DFT results

RPBE ΔSCF on r²SCAN+rVV10 geometries run on Ru(0001) slab with an ordered (2×2) overlayer of O adatoms in threefold hcp positions (¼ monolayer), surface Ru atom (bonded to H and 9 Ru, and to Se of the adsorbate; 1.1 Å below the adsorbate-free surface's top heavy atom) beside reacted H2Se (split into HSe (on Ru) and H (on Ru)), surface concentration Γ = 0.99 nm⁻² (remark: its lab check passed, but had no case like this; other products may be lower) finished: binding energy E_b of the ruthenium 3d5/2 level with respect to the Fermi energy after calibration to one experimental line = 279.68 eV, Ru 3d5/2 BE shift from the substrate signal = -0.32 eV
PBEsol ΔSCF on r²SCAN+rVV10 geometries run on clean RuAl(110) slab, surface Ru atom (bonded to 6 Al and 4 Ru, and to 2 O and Ru of the adsorbate; 0.1 Å above the adsorbate-free surface's top heavy atom; one of 2 alike) beside intact adsorbed RuO4, surface concentration Γ = 1.00 nm⁻² (remark: its lab check passed, but had no case like this; partly dissociated, with a bond stretched by over 18%; its calibration, in a metal, may not carry over; at best metastable, as a reacted form is lower) finished: binding energy E_b of the ruthenium 3d5/2 level with respect to the Fermi energy after calibration to one experimental line = 279.43 eV